First-principles data

With DD-r2SCANH with spin-orbit coupling, we obtain for skutterudite Sn₃Ir₂Se₃ a calculated bandgap of 1.1 eV.

Calculations on tin dioxide (space group P3₂21, no. 154) with hybrid DFT (HSE06) yield a calculated bandgap of 3.5 eV. In experiments on SnO2 (phase not stated), the band gap is 3.6 eV (macroscopic bulk).

Calculations on Mg26SiSe27 (space group Fm-3m) with DFT (r2SCAN) yield a calculated bandgap of 2.0 eV.

With DFT (r2SCAN), we obtain for V₃TcB₄ (space group Pmm2, no. 25) a calculated bandgap of 0.0 eV.

Calculations on ScZr₃ (space group P6₃/mmc, no. 194) with DFT (LDA) yield a calculated bandgap of 0.0 eV.

Calculations on Au₈NbO₄(AsO₄)₇ (space group C2, no. 5) with hybrid DFT (HSE06) yield a calculated bandgap of 3.6 eV.

With r2SCANh, we obtain for Ca₁₆Sn₁₅PO₄₈ (space group P1̄, no. 2) a calculated bandgap of 0.0 eV.

With hybrid DFT (HSE06), we obtain for Ca₂ZnO₃ (space group Cmc2₁, no. 36) a calculated bandgap of 4.1 eV.

With HSEsol, we obtain for CaZn₁₅Be₁₆Te₃₂ (space group I4̄m2, no. 119) a calculated bandgap of 2.5 eV.

With hybrid DFT (HSE06), we obtain for Zr₇O₁₁N₂ (space group P1, no. 1) a calculated bandgap of 4.6 eV.

With hybrid DFT (HSE06), we obtain for Cd₁₅Be₈ZrO₂₄ (space group P1, no. 1) a calculated bandgap of 0.0 eV.

With DFT (r2SCAN), we obtain for BaCaGa₄O₈ (space group Imm2, no. 44) a calculated bandgap of 3.8 eV.

Calculations on potassium hexachlorotantalate(V) (space group R3̄, no. 148) with hybrid DFT (HSE06) yield a calculated bandgap of 3.9 eV.

Calculations on InPaO4 (space group I41/amd) with hybrid DFT (HSE06) yield a calculated bandgap of 3.9 eV.

With hybrid DFT (HSE06), we obtain for AgCuCdSiSe₄ (space group Pc, no. 7) a calculated bandgap of 1.5 eV.

With hybrid DFT (HSE06), we obtain for nickel sulfate (space group Cmcm, no. 63) a calculated bandgap of 5.0 eV.

Calculations on Th₂Pd₂In (space group P4/mbm, no. 127) with DFT (r2SCAN) yield a calculated bandgap of 0.0 eV.

With an optimally tuned hybrid with spin-orbit coupling, we obtain for AgHg₂GaS₄ (space group I4̄2m, no. 121) a calculated bandgap of 1.4 eV.

Calculations on SrScF₅ (space group C2/c, no. 15) with DD-r2SCANH with spin-orbit coupling yield a calculated bandgap of 11.4 eV.

Calculations on MgTeO4 (space group P21/c) with r2SCANh yield a calculated bandgap of 3.2 eV.

Calculations on Ag₂Ga₂Se₃S (space group C2, no. 5) with hybrid DFT (HSE06) yield a calculated bandgap of 1.8 eV.

Calculations on Cd₇ZnIn₁₆Br₃₂ (space group C2/m, no. 12) with HSEsol yield a calculated bandgap of 2.5 eV.

With hybrid DFT (HSE06), we obtain for CdHfCl₆ (space group P3̄1c, no. 163) a calculated bandgap of 5.1 eV.

Calculations on Bi2TiO5 (space group Cmc21) with hybrid DFT (HSE06) yield a calculated bandgap of 3.9 eV.